Simulation summary

Formula & Symmetry & Functional & Remark & E$_{mix}$ (ref. YN and YAs, both Fm$\bar{3}$m) [meV per atom] \\
\hline
Y$_4$AsN$_3$ & Pm$\bar{3}$m, No. 221 & DFT (PBEsol) & doubtful: the cell and its end members may not have kept one structure & 402.7 \\